Calculated properties

[DD-r²SCAN] 4H-silicon carbide [P6_3mc, hexagonal], phosphorus substituting for carbon next to the carbon self-interstitial (P_C–C_i), k-type C site, M = 0 μB (q = +3), M = 1 μB (q = +2), metastable structure at q = +3 (remark: it has rearranged away from the named sites; the pair isn't bound at some charges; one vibration describes it poorly; such values missed their lab check): Huang Rhys factor (charge +3, from the geometry of charge +2) = 17, effective phonon energy (charge +3, along the +3/+2 configuration coordinate) = 41 meV, Huang Rhys factor (charge +2, from the geometry of charge +3) = 12, effective phonon energy (charge +2, along the +3/+2 configuration coordinate) = 61 meV
[HSE06 ΔSCF on r²SCAN+rVV10 geometries] bare GaN (10-10) substrate, surface Ga atom (bonded to 3 N, and to O of the adsorbate; level with the adsorbate-free surface's top heavy atom) beside intact adsorbed AlMe2(OiPr), adsorbed at an areal density of 1.01/nm² (remark: its lab check passed, but had no case like this; at best metastable, as a reacted form is lower): core-level Ga 2p3/2 binding-energy shift (relative to the substrate's own line) = 0.20 eV
[r²SCAN ΔSCF] a-InGaO (In:Ga = 2:1), no defects, quench #7 (remark: such values missed their lab check; a learned potential made the glass): change in the mean binding-energy difference O 1s less In 3d (relative to crystalline In2O3) = -0.02 eV, change in the mean binding-energy difference O 1s less Ga 2p (relative to crystalline β-Ga2O3) = -0.51 eV
[LC-ωPBE-D3(BJ)/SMD//B3LYP-D4 with no outer waters] reaction [Sc(H2PO4)(H2O)5]²⁺ + H2PO4⁻ ⇌ [Sc(H2PO4)2(H2O)4]⁺ + H2O in aqueous solution, ligand, in any protonation state: phosphate (remark: the same calculation in ωB97M-V/SMD missed its lab check; the method's mean absolute error on like measurements is 10.4 log units): log10 of the binding constant at 25 °C = 10.4
[RPBE on rescaled rev-vdW-DF2 geometries] H in place of one Ru atom 3.9 Å below the stepped Ru(10-15) surface, H sits at the side of the vacancy, whose formation is included (remark: the same calculation in rev-vdW-DF2 missed its lab check on pure metals): substitution energy (H taken from gaseous ½ H2, Ru returned to solid Ru) = 2.46 eV
[r²SCAN+rVV10] shorted capacitor of tetragonal (P42/nmc) HfO2 (100) between O-ended IrO2(100) electrodes, 8 cation planes thick, clamped to the polar phase's lattice, pseudocubic indices, fourfold axis in the plane along the polar phase's long axis, rutile IrO2 strained to fit the film, abrupt single-domain model, at the narrower of its two interfaces (remark: not checked against measurements; the electrode is strained by up to 5.1%; the film didn't stay uniform, so its phase and any polarization are only the starting ones; an electrode reconstructed; the film reconstructed here): distance from the film's outermost cations to the electrode's first plane = 1.58 Å, buckling of the electrode's first plane = 0.78 Å, Bader charge of the nearer half of the electrode = -1.42 e/nm², mean Bader charge of the film's outermost O = -1.11 e, greatest height of the film's O beyond its outermost cations = 1.54 Å
[r²SCAN-D4/SMD//B3LYP-D4] the aqueous cleavage of the Si-O bond of Si(OH)3-OSn(OH)3 (a cluster model of a silicate of Sn) by water, 3 further explicit waters, in pure water, associative path (remark: this method missed its lab check; the metal has fewer neighbors than in many solids, so may react far more easily than its film; the metal may hold too few waters; forms with a further bridge, which can be much lower, were left out): Gibbs energy barrier at 25 °C (largest rise from the reactants or any minimum reached first) = 61.6 kJ/mol, log10 of the Eyring rate per bond in s⁻¹ (25 °C, in pure water) = 2.0
[HISS] oxygen interstitial near the heterointerface of an amorphous HfO2 film on amorphous In2O3, inside the amorphous HfO2 film, 2.5 Å off interface 1, +2 state bonded to 2 hafnium and 1 oxygen, -2 state bonded to 3 hafnium (remark: one site in one model; shallow levels aren't counted; includes a wider rearrangement of the stack; the defect moves or rebonds away from this site; its depth differs with its charge): stable charge with the Fermi level at the VBM of amorphous In2O3 = 2 e, stable charge with the Fermi level at the CBM of amorphous In2O3 = -2 e
[r²SCAN+rVV10] H-covered AlN(000-1), reaction GaCl(g) + H* → GaHCl* (insertion in a surface bond) at a surface N atom, H on three top atoms in four, 1.00 nm² cell: change in the cell's outward dipole (at the transition state, from the surface before the step) = -0.49 e Å, change in the cell's outward dipole (with the products adsorbed, from the surface before the step) = -0.67 e Å
[ωB97M-V/SMD//B3LYP-D4 with 12 explicit outer waters plus a DLPNO-CCSD(T) correction found without them] the aqueous equilibrium [WO3(OH)]⁻ + C6H6O3 ⇌ [WO2(C6H5O3)(OH)2]⁻, ligand, in any protonation state: maltolate (remark: not checked against measurements, and ωB97M-V/SMD's mean absolute error on binding constants is 2.5 log units): log10 of the equilibrium constant at 25 °C = 6.6
[RPBE ΔSCF on r²SCAN+rVV10 geometries] bare Rh(111) surface, Cl atom (bonded to P; one of 2 alike) of intact adsorbed PCl3, adsorbed at an areal density of 1.01/nm² (remark: not checked against measurements; at best metastable, as a reacted form is lower): core-level Cl 2p3/2 binding-energy shift (relative to Cl bonded to P in gaseous PCl3, after adding the adsorbate-free surface's work function) = -2.20 eV
[HISS] alpha-quartz silica [P3_221, trigonal], sulfur substituting for oxygen next to an interstitial lithium atom (S_O–Li_i), overall spin moment 0 μB when the defect charge is +1, 1 μB when it is 0 (remark: one charge is never the lowest (negative U); the pair isn't bound at some charges; this method missed its lab check): transition level above valence band (+1/0) = 7.65 eV, transition level below conduction band (+1/0) = 1.32 eV
[ωB97M-V//ωB97X-D3(BJ)] gas-phase reaction CrO2Cl2 + HI → CrO2ClI + HCl: Eckart tunneling factor at the highest transition state (100 °C) = 1.3, Eckart tunneling factor at the highest transition state (200 °C) = 1.2, Eckart tunneling factor at the highest transition state (300 °C) = 1.1, Eckart tunneling factor at the highest transition state (400 °C) = 1.1
[optB88-vdW//rev-vdW-DF2] reaction TaCp2(NH)* → TaCp2* + NH* on N-terminated ε-TaN(10-11) (remark: the same calculation in rev-vdW-DF2 missed its lab check): activation barrier from the adsorbed reactant = 0.84 eV
[LAK on r²SCAN geometries] a-InGaO (In:Ga = 1:2), O atom (bonded to 1 In and 3 Ga; 3.86 Å from the defect) at interstitial H (charge +1; as a hydroxyl; nearest metals Ga at 2.2 Å, Ga at 2.4 Å, Ga at 2.7 Å, Ga at 2.7 Å and Ga at 2.8 Å) (remark: such values missed their lab check; a learned potential made the glass; includes a lasting rearrangement of the glass): quadrupole coupling C_Q of ¹⁷O = -2.27 MHz
[RPBE on r²SCAN geometries] sodium in place of an tungsten atom in amorphous WSi2, averaged over the different sites (remark: not checked against measurements; a learned potential made the glass; the glass settled further at some sites; some hops don't start from their lowest state; sites were chosen for an easy hop of the host's atom): barrier to hop into a neighbouring W vacancy = 0.93 eV